Computed values

formula; symmetry; system; functional; substitutional energy [eV]
MoPd9Ag2; P4/mmm; Mg substituting for Ag, 1 in 4; HSE; -2.12